Cu_Ga at the As-core Lomer edge dislocation in GaAs in #216 (Burgers vector 1/2⟨110⟩, line along ⟨110⟩, glide plane (001), core structure: 5/7 ring, one defect per 16.0 Å of line) was studied in r2SCAN (remark: not checked against measurements; the crystal between the cell's cores is strongly sheared), where its +1/0 charge-state transition energy in the bulk crystal, away from the dislocation, referenced to the bulk valence band edge equals 0.01 eV, its 0/-1 charge-state transition energy in the bulk crystal, away from the dislocation, referenced to the bulk valence band edge equals 0.12 eV and its -1/-2 charge-state transition energy in the bulk crystal, away from the dislocation, referenced to the bulk valence band edge equals 0.40 eV.
Mn substituting for In at the In-core Lomer edge dislocation in InP in #216 (Burgers vector 1/2⟨110⟩, line along ⟨110⟩, glide plane (001), core structure: 5/7 ring, one defect per 16.7 Å of line) was studied in r2SCAN (remark: not checked against measurements; the crystal between the cell's cores is strongly sheared), where its 0/-1 charge-state transition energy in the bulk crystal, away from the dislocation, referenced to the bulk valence band edge equals 0.17 eV.
Scandium on the silicon sublattice at the Si core of a basal 90° Shockley partial in SiC in #186 (4H polytype, Burgers vector 1/3⟨1-100⟩, line along ⟨11-20⟩, glide plane (0001), core structure: glide set, with the double-period reconstruction, one defect per 12.3 Å of line) was studied in r2SCAN (remark: not checked against measurements), where its charge transition level ε(+1/0) at the dislocation core, relative to the bulk VBM equals 1.11 eV, its charge transition level ε(0/-1) at the dislocation core, relative to the bulk VBM equals 1.20 eV and its 0/-1 charge-state transition energy in the bulk crystal, away from the dislocation, referenced to the bulk valence band edge equals 0.23 eV.